DFT results

At the DFT-PBE level, hexagonal La2O3 [P-3m1] (+1% uniaxial strain along [0001]) shows a low-frequency dielectric constant of 31.4. In experiments on unstrained La2O3 (hexagonal, P-3m1), the static permittivity is 30.
According to revPBE+D3(BJ)-ATM, In1 N2 Sc1 [P3m1, No. 156] (-2% (0001) biaxial strain) has a low-frequency dielectric constant of 12.4.
According to DFT-PBE, TiO2(B) has a low-frequency dielectric constant of 34.5. Measurements on TiO2 (phase not stated) find a static permittivity of 85 (at 10 GHz).
According to DFT-PBEsol, Cl3 Lu1 [P6_3/m, No. 176] has a low-frequency dielectric constant of 8.7.
According to DFT-PBEsol, Ge3 O8 Sn1 [P2/m, No. 10] (remark: doubtful) has a low-frequency dielectric constant of 13.8.
According to DFT-PBEsol, CdZnSe2 [P3m1] (remark: doubtful) has a low-frequency dielectric constant of 10.8.
At the DFT-r2SCAN level, antifluorite Li2Te shows a low-frequency dielectric constant of 8.1.
According to PBE+D3(BJ), Mo1 S3 Se1 W1 [P3m1, No. 156] (at 1 gigapascals) has a low-frequency dielectric constant of 13.1.
At the DFT-r2SCAN level, Y2CdS4 thiospinel (+3% biaxial (001) strain at constant perpendicular cell length) shows a low-frequency dielectric constant of 14.5.
At the DFT-PBEsol level, rock-salt CsCl [Fm-3m] shows a low-frequency dielectric constant of 6.0. Experimentally, CsCl (Pm-3m) has a static permittivity of 7.2 (infrared reflectivity oscillator fit).
At the DFT-r2SCAN level, Al1 Ga3 In1 P5 [R3m, No. 160] (+0.75% (0001) biaxial strain) shows a low-frequency dielectric constant of 11.4.
At the DFT-PBEsol level, Cl1 N1 Sr2 [R-3m, No. 166] (-2% (0001) biaxial strain) shows a low-frequency dielectric constant of 14.7.
According to PBE+D3(BJ), S2 W1 [P6_3/mmc, No. 194] (+1.6% (0001) biaxial strain) has a low-frequency dielectric constant of 11.8.
According to DFT-PBEsol, B6N5P [R3] (-1.2% biaxial strain in the (0001) plane) has a low-frequency dielectric constant of 7.7.
According to DFT-PBEsol, matlockite PbFCl has a low-frequency dielectric constant of 38.9.
At the DFT-PBE level, Li1 Nb1 O6 Te1 [R3, No. 146] shows a low-frequency dielectric constant of 29.9.